DFT results

Mn2Te3 in P63/mcm by DFT (r2SCAN) => net magnetic moment 1.41 μB/atom
BaMgO2 in Pnma, (001) surface, thickness t = 12.0 Å by DFT (r2SCAN) => ionization energy 4.89 eV
Ni3Sn-type Ti3In, (10-10) surface, thickness t = 10.1 Å by hybrid DFT (HSE06) => density of states within about 0.2 eV of the Fermi level 0.867 states/eV per atom
Zn3S2Te in R3m by DFT (r2SCAN) => computed widest gap near the Fermi level 0.828 eV, computed gap between filled and empty levels 0.828 eV
Fe4CoAl in P4/mmm, neutral Al-on-Fe antisite (14-fold site), 24-atom cell, from the pure elements by optPBE-vdW (remark: doubtful: it includes the strain energy of another functional's geometry) => formation energy -0.26 eV
V6PtIn in Pm-3, neutral indium vacancy, calculated in a cell of 32 atoms by DFT (r2SCAN) => density of states within about 0.4 eV of the Fermi level 1.196 states/eV per atom
Nb5S2 in P-1 by GFN1-xTB (tight binding) (remark: doubtful: it relaxed to a cell whose proportions differ from the given one's by over 8%) => density of states within about 0.4 eV of the Fermi level 2.188 states/eV per atom
MnPt3Cu in Cmcm, (001) surface, thickness t = 5.8 Å by hybrid DFT (HSE06) (remark: not the ground state; doubtful: it includes the strain energy of another functional's geometry) => surface energy 1.89 J/m2
LaCo2Zn5, (010) film, approximately 7 Å thick, indexed in the ordered unit cell, with Ga on the outermost Zn sites by DFT (PBEsol) => work function 4.14 eV
MgCdZn2Se4 in Cm by DFT (PBEsol) => transverse speed of sound in a polycrystal 2.040 km/s, elastic Debye temperature 234.3 K
MnFe3 in P4/mmm, Cr substituting for Mn, 25% Cr by DFT (PBEsol) (remark: doubtful) => lattice constant a 2.775 Å, lattice constant c 5.621 Å, mean distance from the doped site to its 8 nearest neighbours 2.414 Å, change in volume per atom 0.622 %
In3Ga2As4Sb in Cm by hybrid DFT (HSE06) => lattice constant a 14.10 Å, lattice constant b 4.265 Å, lattice constant c 10.42 Å, density 5.498 g/cm³, mean distance to the nearest neighbour 2.536 Å, β of the conventional cell 119.2 °